Simulation summary

Q: What does r²SCAN+rVV10 give for antipolar orthorhombic Pbca HfO2 with a strontium cation fraction of 6.25% and a compensating oxygen-vacancy concentration of 3.12% of O sites (clamped to the polar phase's (001) plane at +2% biaxial strain, in its own lowest orientation, one quasi-random Hf30Sr2O62 cell)?
A: The mean Bader charge of Sr is 1.61 e, the mean Bader charge of Hf is 2.72 e and the mean Bader charge of O is -1.37 e.